Formula, Symmetry, Case, Method, Remark, Result
4H-Ag, P63/mmc, -4.5% biaxial strain in the (0001) plane, DFT-PBE, doubtful, E_strain 49.88 meV/atom
AlB2N3, I-4m2, -1% biaxial strain in the (100) plane, DFT-PBEsol, -, E_strain 3.675 meV/atom; mean in-plane stress σ∥ (positive = tensile) -8.061 GPa
fcc Au, -, under biaxial strain of -1.5% in the (110) plane, DFT-PBEsol, doubtful, E_strain -0.390 meV/atom
D022 Al₃Ti, I4/mmm, "+2% uniaxial deformation along [110], cell otherwise fixed", MACE-MPA-0 (machine-learned potential), -, "E_strain 5.379 meV/atom; σ (uniaxial, tension positive) 5.330 GPa"
rock-salt CTi, Fm3̄m, "+2.4% biaxial strain parallel to (001), zero out-of-plane strain", GFN1-xTB (tight binding), -, E_strain 21.11 meV/atom; mean in-plane stress σ∥ (positive = tensile) 13.21 GPa
zinc-blende AlAs, F-43m, -2% uniaxial strain along [111], GFN1-xTB (tight binding), -, "E_strain 2.628 meV/atom; σ (uniaxial, tension positive) -1.903 GPa"
cubic diamond (C), -, under biaxial strain of +0.8% in the (001) plane, LCBOP (force field), -, E_strain 2.578 meV/atom; mean in-plane stress σ∥ (positive = tensile) 8.938 GPa
tetragonal ordered Mg₀.₅Cd₀.₅S, P4̄m2, under biaxial strain of +3% in the (001) plane, PET-OMAD-S (machine-learned potential), -, E_strain 5.630 meV/atom; mean in-plane stress σ∥ (positive = tensile) 1.276 GPa